First-principles data

1. cubic rhenium trioxide (#221): r2SCAN meta-GGA Vzz(Re) 0.00 ×10²¹ V/m², Vzz(O) 4.80 ×10²¹ V/m², EFG asymmetry (O) 0.00, absolute value of eQV_zz/h at the oxygen nucleus 2.97 MHz, highest O NQR frequency 0.891 MHz
2. RuK2Cl2F4 (#12): r2SCAN meta-GGA Vzz(K) -2.32 ×10²¹ V/m², EFG asymmetry (K) 0.08, absolute value of eQV_zz/h at the potassium nucleus 3.38 MHz, highest K NQR frequency 1.69 MHz, Vzz(Ru) 21.2 ×10²¹ V/m², EFG asymmetry (Ru) 0.34
3. intermetallic MoCrIr2 (#25): r2SCAN meta-GGA Vzz(Mo) -3.57 ×10²¹ V/m², EFG asymmetry (Mo) 0.81, absolute value of eQV_zz/h at the molybdenum nucleus 1.90 MHz, highest Mo NQR frequency 0.519 MHz, Vzz(Cr) -1.48 ×10²¹ V/m², EFG asymmetry (Cr) 0.61
4. potassium lithium cerium bromide (KLiCeBr5) (#15): r2SCAN+U Vzz(K) 1.89 ×10²¹ V/m², EFG asymmetry (K) 0.37, absolute value of eQV_zz/h at the potassium nucleus 2.76 MHz, highest K NQR frequency 1.41 MHz, Vzz(Li) 0.024 ×10²¹ V/m², EFG asymmetry (Li) 0.39
5. Ba4As2IBr (#10): r2SCAN+rVV10 Vzz(I) -2.75 ×10²¹ V/m², EFG asymmetry (I) 0.31, absolute value of eQV_zz/h at the iodine nucleus 45.8 MHz, highest I NQR frequency 13.5 MHz, Vzz(Br) -0.85 ×10²¹ V/m², EFG asymmetry (Br) 0.58
6. intermetallic Y3PdPt2Sn3 (#189): r2SCAN meta-GGA Vzz(Sn) 9.46 ×10²¹ V/m², EFG asymmetry (Sn) 0.08
7. Hg2MnTe3 (P3m1): r2SCAN+rVV10 Vzz(Mn) 0.22 ×10²¹ V/m², EFG asymmetry (Mn) 0.56, absolute value of eQV_zz/h at the manganese nucleus 1.72 MHz, highest Mn NQR frequency 0.490 MHz
8. RbRhS2O8 (#12): r2SCAN meta-GGA Vzz(Rb) -4.90 ×10²¹ V/m², EFG asymmetry (Rb) 0.47, absolute value of eQV_zz/h at the rubidium nucleus 15.8 MHz, highest Rb NQR frequency 8.20 MHz, Vzz(Rh) 1.65 ×10²¹ V/m², EFG asymmetry (Rh) 0.46